[transition-state theory on r2SCAN+rVV10 (no better than guessing on published processes)] Mo(110), with half a layer of O in threefold hollows (2×1) versus methylated amorphous SiO2 (a model of SiOCH), with 2.8 Si-CH3 and 1.4 OH per nm², initial uptake of tricarbonyl(2,3-dimethylbutadiene)ruthenium with no inhibitor, precursor at 10 Pa (remark: this method missed its lab check on sticking probabilities; first steps on ideal surfaces, not a film's selectivity; one patch of a glass that a learned potential made; the limits are for a further step that takes 1 s or no time; the slab may have a lower form; this approach missed its lab check on selectivity; uptake on O-covered Mo may be too high; uptake on SiOCH may be too low): lower limit of log10 of the uptake rate on O-covered Mo over that on SiOCH (250 °C) = 12.0, lower limit of log10 of the uptake rate on O-covered Mo over that on SiOCH (350 °C) = 7.5, upper limit of log10 of the uptake rate on O-covered Mo over that on SiOCH (250 °C) = 13.6, upper limit of log10 of the uptake rate on O-covered Mo over that on SiOCH (350 °C) = 13.7